α-Al2O3, complex of the H interstitial and Mg substituting for Al (H_i–Mg_Al), total spin moment of 0 μB in the 0 charge state and 1 μB in the -1 charge state, with a metastable structure in the 0 charge state
functional: DD-r²SCAN
remark: one charge is never the lowest (negative U); such values missed their lab check
optical ionization energy (vertical) for electron detrapping from charge -1: 7.33 eV
vertical emission energy for radiative hole capture at charge state -1: 2.82 eV

cluster of 5 Bi atoms on the clean β-Si3N4(0001) surface, minimum-energy configuration found, non-reacted with the surface
functional: r²SCAN+rVV10
remark: this method missed its lab check; the surface is metastable, as it has a lower form
cluster binding energy per atom vs. separated adatoms on the surface (positive = bound): 0.65 eV
E_(N−1) + E_1 − E_N (adsorbed clusters and isolated adatom): 0.15 eV
E_b/n relative to isolated gas-phase atoms (positive = bound): 3.48 eV
energy to split into supported clusters of 3 and 2 atoms: -0.15 eV

bulk α-PbO2-type (Pbcn) GeO2
functional: one-shot HSE06 on r²SCAN+rVV10 orbitals and geometries
remark: not checked against measurements
energy above the bulk P42/mnm rutile phase: 115.0 meV per cation

amorphous oxide with a metal composition of In:Ga:Zn = 2:3:1, metal atom (of those within 4 Å) whose 1s level changes most at an O vacancy (charge +2)
functional: LAK on r²SCAN geometries
remark: such values missed their lab check; a learned potential made the glass; some sites include a lasting rearrangement of the glass
highest gallium-71 quadrupolar coupling magnitude C_Q across 18 sites where the atom is gallium: 65.0 MHz
1σ scatter in the magnitude of C_Q(⁷¹Ga) over 18 sites occupied by Ga: 15.6 MHz

cubic NW in Pm-3m, cubic, Fe substituting for N (Fe_N)
functional: PBEsol on r²SCAN geometries
Fe magnetic moment: 1.92 μ_B

single Si vacancy in the near-interface region of Al2O3 on (001)-oriented Si, in Si, 8.6 Å from interface 1 (upper Si(001) face in contact with Al2O3), site coordinated by 4 Si
functional: HSE06
remark: one site in one model; a nearby site is lower; a lower state of another sort isn't counted; the defect moves or rebonds away from this site; this method missed its lab check
0/-1 CTL with respect to the VBM of Si: 0.66 eV
CTL (0/-1) depth below the Si CBM: 0.46 eV
0/-1 trap level above the valence band edge of amorphous Al2O3: 2.88 eV
trap depth below the conduction band of amorphous Al2O3, 0/-1 transition: 2.56 eV

perovskite-type BaZrO3 in which zinc replaces 1 of the barium atoms in 8 formula units, P1 space group, no applied stress
functional: PBEsol
remark: not checked against measurements
lowest zone-centre optical mode frequency (40-atom cell, LO–TO splitting neglected): 62 cm⁻¹
highest optical phonon frequency at q = 0 (40-atom cell, no non-analytical correction): 784 cm⁻¹

initially bare TiN(100), with N replaced by 2 O at 2.8 per nm², recoil ejection of TiO3 from the surface, outward-normal kick to the whole TiO3 group incl. shared ligands, 3 Ti-N and 8 O-Ti bonds to the surface, Ti 1.64 Å below the highest atom, 0.71 nm² cell, 0 K, one trajectory, 19.26 eV recoil
functional: r²SCAN molecular dynamics
change in TiO3 height from 0 to 98.7 fs: 3.52 Å
change in TiO3 height from 0 to 127.68 fs: 4.02 Å
change in TiO3 height from 0 to 161.36 fs: 4.52 Å

MoF6 on the bare MgO(100) surface, 0.71 intact molecules per nm²
functional: HSE06-D3//r²SCAN+rVV10
remark: not checked against measurements; a bond of the surface opens
E_ads (negative for stable adsorption): -2.36 eV

Mo(C6H6)2 on Si-terminated Mo5Si3(110)
functional: optB88-vdW//rev-vdW-DF2
remark: the same calculation in rev-vdW-DF2 missed its lab check
adsorption energy (negative values indicate binding): -1.20 eV
formation energy relative to Mo(s), CH4(g) and H2(g): 12.93 eV

the reaction Ru(chd)(CO)3* → Ru(cyclo[CH2CHCHCHCHCH])(CO)3* + H* on Al-terminated RuAl(100) precovered with 22.3 Ru per nm², 1.61 nm² cell, chd: 1,3-cyclohexadiene
functional: rev-vdW-DF2
remark: this method missed its lab check on clean surfaces' barriers; the surface itself rearranges; the layer rearranges into a higher form than its reference, and a lower one may exist; an adsorbate's ring lies on the surface, and has nearly left its metal; it may split as it lands; the program warned about an electronic state; the search may have missed a lower arrangement of the layer; further bonds break past the saddle
forward activation barrier from the adsorbed reactant: 0.19 eV

cubic ordered Mg0.25Zn0.75Se in P-43m, cubic, Sr substituting for Zn (Sr_Zn), atomically ordered alloy, each species in equilibrium with its pure elemental phase
functional: r²SCAN with HSE06 band edges
remark: not converged with the cell's size; not checked against measurements
formation energy for E_F in the middle of the band gap: -1.48 eV
equilibrium charge state for a mid-gap Fermi level: 0.00 e

amorphous oxide with a metal composition of In:Ga:Zn = 3:2:1, O atom (neighbours Ga at 1.85 Å (which has 4 O), Zn at 1.89 Å (4 O), In at 2.17 Å (6 O)), quenched, defect-free, sample ID 6, 1 eV broadening applied, energy calibrant: measured ZnO peak
functional: r²SCAN with a full core hole
remark: such values missed their lab check; a learned potential made the glass
E_onset (O K-edge, σ = 0.25 Mb): 532.06 eV
centre of gravity of the oxygen K-edge X-ray absorption spectrum over 528–548 eV: 538.55 eV
photon energy of the 1st of 2 absorption maxima at the oxygen K edge: 535.3 eV
energy position of oxygen K-edge XANES peak 2 of 2: 542.1 eV

Ru at the Cu(111)/α-Al2O3(0001) coincidence interface with O-terminated α-Al2O3, 0.72 nm² of interface per solute atom, surface cell ratio 13:4, relative rotation 13.9°, residual Al2O3 strain -4.2% / -4.2%
functional: r2SCAN
remark: not checked against measurements; an idealized interface, with no sites tried inside the Al2O3; the host has moments that may be an artifact; may depend strongly on the coverage; the conductor would break within itself first; the fracture surfaces are metastable; the bare oxygen-rich face may have a lower form
E_seg^FS, solute from a bulk substitutional site in Cu to the Cu fracture surface (negative = binding): 0.04 eV

F at the Σ5 (001) twist grain boundary in fcc Cu, one solute atom per 0.64 nm²
functional: r2SCAN
remark: not checked against measurements
E_seg^FS (substitutional site in bulk Cu → most stable site on either fracture surface, negative = bound): -2.54 eV

4H-CSi, complex of the F interstitial and Ti substituting for Si (F_i–Ti_Si), 4H polytype, charge -1, on the Si site with 4 C at 1.89 to 1.90 Å, atom: C with 3 Si at 1.83 to 1.89 Å, 1 Ti at 2.06 Å and 1 F at 2.33 Å, 2.1 Å from the defect
functional: PBEsol ΔSCF on r²SCAN geometries
remark: such values missed their lab check
ΔE_B(C 1s) relative to the same site in the perfect lattice: -0.91 eV
ΔE_B(C 1s) relative to the perfect-crystal C site average: -0.94 eV

CH4* → CH3* + H* on Co/Si-terminated CoSi(100) with 6.8 CH3 per nm² already adsorbed, slab area 1.17 × 10⁻¹⁴ cm² per cell
functional: optB88-vdW//rev-vdW-DF2
remark: not checked against measurements; the layer rearranges into a higher form than its reference, and a lower one may exist
reaction energy at infinite separation of the adsorbed species: 0.89 eV

Ti2AlN in P63/mmc, La on Ti's site
functional: r2SCAN
La magnetic moment: 0.06 μ_B
V_rel: 17.6 Å^3
closest La-N contact: 2.52 Å
closest La-Al contact: 2.93 Å
closest La-Ti contact: 3.11 Å

amorphous oxide with a metal composition of In:Ga:Zn = 4:1:1, O atom (bonded to 3 In and 1 Zn; 3.42 Å from the defect) at an O vacancy (charge 0; the missing O was bonded to 4 In; nearest metals In at 1.8 Å, In at 2.1 Å, In at 2.2 Å, In at 2.8 Å and In at 3.5 Å)
functional: HSE06 on r²SCAN geometries
remark: such values missed their lab check; a learned potential made the glass; includes a lasting rearrangement of the glass
electric quadrupole coupling constant C_Q of the O-17 nucleus: 1.95 MHz

amorphous SiO2 with 4.1 Si-CH3 groups/nm², C atom (in C5H10O2; bonded to 3 H and C; one of 3 alike) of reacted tBuCOOH (turned into C6H13O2 (with CH3 from the slab, on Si)), adsorbed at an areal density of 0.69/nm²
functional: r²SCAN ΔSCF on r²SCAN+rVV10 geometries
remark: not checked against measurements; one small patch, and a learned potential made the glass; other products may be lower
core-level C 1s binding-energy shift (relative to C bonded to 3 H and C in gaseous tBuCOOH, a mean over 3 such atoms): -1.14 eV
initial-state part of the C 1s shift (relative to C bonded to 3 H and C in gaseous tBuCOOH, a mean over 3 such atoms): -0.42 eV
final-state (screening) part of the C 1s shift (relative to C bonded to 3 H and C in gaseous tBuCOOH, a mean over 3 such atoms): -0.72 eV

amorphous phase of La2Hf2O7, reaction Hf-O + HF → Hf-F + H-O of one molecule with one Hf-O bond, at one 2.03 Å bond picked for a low transition state, with the attacked Hf bonded to 6 O, and the leaving O to 1 Hf and 3 La at angles of 87°, 95° and 96° to the bond, in the product
functional: r²SCAN+rVV10
remark: a learned potential made the glass; other bonds change too; the molecule falls apart with no barrier; the attacked bond doesn't fully break
Hf–O distance for the scissile bond (attacked to departing atom): 2.38 Å
internuclear distance r between the attacked hafnium and the fluorine of the attacking molecule: 2.26 Å
F(molecule)–H(transferred) distance: 2.15 Å
separation between the departing oxygen and the hydrogen being transferred: 0.97 Å

h-BN in P6_3/mmc, hexagonal, complex of Mg substituting for B and C substituting for B (Mg_B–C_B), at the measured lattice, charge -1, spin 1/2, about C1 symmetry, nucleus: N with 1 C at 1.41 Å and 2 B at 1.43 to 1.46 Å, 1.41 Å from the atom with the most spin
functional: DD-PBE0 on HSE06 geometries
remark: this charge is never the stable one
a_iso(¹⁴N): -4.09 MHz
axial part b of the ¹⁴N hyperfine interaction (A∥ = a_iso + 2b): 0.66 MHz
¹⁴N NQCC: 1.85 MHz
N↑ − N↓ in the atom's Voronoi cell: 0.017 electrons

5-coordinated surface site of GaF3 (01-12), reaction GaBr* + F* + SiBr4(g) → GaBr2* + SiFBr3(g) at a top Ga atom (originally bonded to 5 F), periodic surface cell, 2.01 nm² in area
functional: rev-vdW-DF2//r²SCAN+rVV10
remark: not checked against measurements; a state may be metastable
reaction energy of ligand uptake: -0.34 eV

pristine Ru(0001) slab, band of the umbrella of CH3 bonded to N (mixed with the antisymmetric deformation of CH3 bonded to N; 2 modes per cell) at the reacting site before the step NMe2* → MeN=CH2* + H* (earlier: NMe2 is adsorbed alone), computational cell 1.0 nm² in area
functional: r²SCAN+rVV10
remark: such values missed their lab check in r2SCAN+rVV10
harmonic band position averaged over modes with intensities as weights: 1448 cm⁻¹
harmonic band position after H → D exchange: 1063 cm⁻¹

bare β-Ga2O3(010), C atom (bonded to 3 H and C) of intact adsorbed acetic acid, coverage 0.73 per nm²
functional: PBEsol ΔSCF on r²SCAN+rVV10 geometries
remark: not checked against measurements; the surface is metastable, as it has a lower form; at best metastable, as a reacted form is lower; a bond of the surface opens
C 1s core-level shift (CLS) from the line of C with bonds to 3 H and to C in gas-phase AcOH: -1.34 eV

an isolated pair of neutral La and Re atoms, lowest electronic state found, relative to the separate atoms
functional: scalar-relativistic CCSD(T)
remark: not checked against measurements; lacks spin-orbit coupling, which matters here
interaction energy ΔE_int at 1.1 Å: 196.3 eV
interaction energy ΔE_int at 1.2 Å: 121.7 eV
interaction energy ΔE_int at 1.3 Å: 74.99 eV
interaction energy ΔE_int at 1.4 Å: 45.43 eV
interaction energy ΔE_int at 1.5 Å: 26.61 eV
interaction energy ΔE_int at 1.6 Å: 14.68 eV

amorphous In-Zn-O with In:Zn = 1:3, H atom (of a hydroxyl; nearest O at 0.972 and 2.00 Å; its O has Zn at 2.06 Å (which has 4 O), Zn at 2.07 Å (4 O), Zn at 2.12 Å (4 O)) at interstitial H (charge +1; as a hydroxyl; nearest metals Zn at 2.3 Å, Zn at 2.4 Å, Zn at 2.5 Å, Zn at 2.8 Å and In at 3.3 Å)
functional: HSE06 on r²SCAN geometries
remark: such values missed their lab check, which had only other elements; a learned potential made the glass; includes a lasting rearrangement of the glass
quadrupolar coupling C_Q(²H): 0.284 MHz
quadrupole asymmetry parameter η: 0.06

gas-phase reaction of VOCl3 with SiH3N(CH3)2 to give VO(N(CH3)2)Cl2 and SiH3Cl
functional: transition-state theory with Eckart tunneling on ωB97M-V//ωB97X-D3(BJ)
remark: not checked against measurements
log10(k_∞/k_coll) at 100 °C: -10.0
log10(k_∞/k_coll) at 200 °C: -9.4
log10(k_∞/k_coll) at 300 °C: -8.9
log10(k_∞/k_coll) at 400 °C: -8.6

a Si vacancy near the interface of SiO2 on Si(111), 4.9 Å into the Si from interface 1, at a site bonded to 4 Si, Fermi level at the VBM of Si, against Si
functional: HISS
remark: one site in one model; the defect moves or rebonds away from this site; not checked against measurements
formation energy of the defect with charge q = -2: 6.84 eV

Sb2Te3, recoiling Te atom, tetradymite structure, bonded to 6 Sb, 140-atom cell at 0 K, at r2SCAN+rVV10's lattice, kicked about 3° off [11-20], 45° from pointing at a bonded neighbour, on a line that passes 0.2 Å from the Te atom 4.3 Å ahead, one trajectory after a recoil of 22.6 eV
functional: r²SCAN molecular dynamics
E_pot(t = 78.05 fs) − E_pot(perfect crystal): 7.57 eV
E_pot(t = 116.8 fs) − E_pot(perfect crystal): 11.15 eV
E_pot(t = 177.56 fs) − E_pot(perfect crystal): 13.83 eV
E_pot(t = 267.11 fs) − E_pot(perfect crystal): 14.57 eV
E_pot(t = 394.61 fs) − E_pot(perfect crystal): 12.94 eV
E_pot(t = 589.61 fs) − E_pot(perfect crystal): 10.79 eV

cubic AlIr in Pm-3m, cubic, He interstitial (He_i), ground-state configuration, He in 1-fold Al coordination, gaseous He as reservoir
functional: r²SCAN+rVV10 on rescaled r²SCAN geometries
remark: not checked against measurements; the real crystal is probably full of vacancies, unlike this ideal one
energy of solution ΔE_sol (ZPE not included): 5.93 eV
solution energy with zero-point vibrational energy (ZPVE) evaluated at the r2SCAN level: 6.07 eV

amorphous Ga-Zn oxide (Ga:Zn = 1:1), O atom (bonded to 2 Ga and 1 Zn; 3.98 Å from the defect) at an O vacancy (charge +2; the missing O was bonded to 1 Ga and 3 Zn; nearest metals Ga at 2.1 Å, Zn at 2.2 Å, Zn at 2.3 Å, Zn at 2.4 Å and Zn at 3.7 Å)
functional: LAK on r²SCAN geometries
remark: such values missed their lab check; a learned potential made the glass
electric quadrupole coupling constant C_Q of the O-17 nucleus: 4.99 MHz